Simulation summary

## Mo2V2S5Te3 (Cm), Se substituting for Te (site 3 of 3), 1 in 6
HSE06+D3(BJ) results
density of states within about 0.4 eV of the Fermi level: 0.329 states/eV per atom

## palladium silver oxide Pd4AgO8 (C2/m), (110)-oriented surface, d_slab = 5.2 Å
DFT (r2SCAN) results
work function: 6.26 eV

## H2MnSeO5 (C2/c), V_Mn^×, cell size N_atoms = 36
DFT-PBEsol results
remark: not the ground state; doubtful
calculated widest gap near the Fermi level: 0.354 eV

## intermetallic CoPt2Ni2 (I4mm)
DFT-PBEsol results
density of states within about 0.4 eV of the Fermi level: 1.346 states/eV per atom
spin polarisation near the Fermi level: -44.93 %
largest spin moment on one atom: 1.864 μB

## intermetallic Nb2MoCu (P4/mmm), Cu_Nb^×, cell size N_atoms = 32
WC results
density of states within about 0.4 eV of the Fermi level: 0.778 states/eV per atom

## AuCu6Sn5 (P-6m2), Pd substituting for Cu (site 1 of 3), 1 in 18
DFT-PBEsol results
remark: doubtful
substitution energy: -1.02 eV

## indium gallium aluminum antimonide InGa4AlSb6 (Cm), (010)-oriented surface, d_slab = 19.6 Å
r2SCAN+D4 results
surface energy: 0.56 J/m²

## Sr3CaZn2 (P4/mmm)
hybrid DFT (HSE06) results
density of states within about 0.4 eV of the Fermi level: 0.719 states/eV per atom

## intermetallic VGa2 (Fddd)
DFT-PBEsol results
volume: 16.6 Å³ per atom

## zirconium nickel silicide ZrNiSi (Imm2), (100)-oriented surface, d_slab = 3.9 Å
DFT (LDA) results
remark: doubtful: it includes the strain energy of another functional's geometry
surface energy: 2.52 J/m²

## yttrium silver sulfide YAgS2 (P-421m), (001)-oriented surface, d_slab = 4.1 Å
r2SCAN+SOC results
surface energy: 0.43 J/m²

## tin selenide Sn3Se4 (C2/m), (001)-oriented surface, d_slab = 18.6 Å
hybrid DFT (HSE06) results
calculated band gap: 0.00 eV

## tin bromide SnBr2 (P-3m1), two-dimensional structure, 4-layer
MS2 results
electron affinity: 4.22 eV

## LiNbO3-type ZnTiO3, Fe_Ti, on 1 of 8 sublattice sites
r2SCAN-L results
remark: doubtful: it includes the strain energy of another functional's geometry
substitution energy: 6.44 eV

## Cd6SSe5 (P31m)
PBEsol+D3 results
calculated band gap: 0.55 eV

## (110)-oriented intermetallic FeCo2 surface (C2/m), d_slab = 10.2 Å
DFT (r2SCAN) results
surface energy: 2.75 J/m²